Calculated properties

Compound & Space group & Method & E_form [eV per atom] \\
\hline
Hf1 N5 O1 Ta1 Th2 & Pc, No. 7 & DFT (r2SCAN) & -2.12 \\
AlZr6N4 & Cmcm & DFT (r2SCAN) & -1.51 \\
Ga16 Lu6 Os6 Si1 & R3m, No. 160 & DFT (r2SCAN) & -0.48 \\
Mg1 Te4 Zn3 & I-42m, No. 121 & DFT (r2SCAN) & -0.68 \\
orthorhombic BiCrO3 & - & r2SCAN+U & -1.85 \\
Ta2 Te3 & P63/mmc, No. 194 & r2SCAN+rVV10 & -0.31 \\
F6 Na1 Nb1 & R-3, No. 148 & optB86b-vdW & -3.19 \\
Rh3 Y5 & P4/mmm, No. 123 & DFT (r2SCAN) & -0.64 \\
NdCo2Al & R-3m & DFT (r2SCAN) & -0.18 \\
As2 Pb1 W9 & P4/mmm, No. 123 & DFT (r2SCAN) & 0.05 \\
Mg15 S16 Zn1 & Cmm2, No. 35 & DFT (r2SCAN) & -1.60 \\
Ba2 Bi1 In1 S5 & Pnma, No. 62 & r2SCAN+rVV10 & -1.47 \\
Na3 S15 Sc7 Zr3 & Cm, No. 8 & DFT (r2SCAN) & -1.98 \\
B2 Ba1 Bi1 Na1 O6 & R-3, No. 148 & r2SCAN+rVV10 & -2.40 \\
Al2 Co2 Ru1 Te1 & P4/nmm, No. 129 & DFT (r2SCAN) & -0.31 \\
LiV4O10 & C2/m & DFT (r2SCAN) & -2.51 \\
Rh3 Y4 & I-43d, No. 220 & DFT (r2SCAN) & -0.75 \\
C5 Sc2 W3 & R-3m, No. 166 & DFT (r2SCAN) & -0.32 \\
AgGa5Se8 & P1 & r2SCAN+rVV10 & -0.64 \\
LiFeSiO4 & R3 & r2SCAN+U & -2.46 \\
Mg17 Mo6 O36 Ru1 & P1, No. 1 & hybrid DFT (HSE06) & -2.37 \\
B12 N2 Zn5 & R-3m, No. 166 & DFT (r2SCAN) & -0.04 \\
Ac1 I3 & Cmcm, No. 63 & r2SCAN+rVV10 & -1.84 \\
O1 Te1 Th1 & P4/nmm, No. 129 & hybrid DFT (HSE06) & -2.81 \\